Crystal, Space group, Functional, Result
Hf3Co, Imm2, r2SCAN, calculated band gap in the presence of spin-orbit coupling 0.00 eV
Ba₂AgIn₃Ga₄, "P-4m2, No. 115", r2SCAN, reflectance at 450 nm 56 %; reflectance at 550 nm 57 %; reflectance at 633 nm 58 %; reflectance at 650 nm 56 %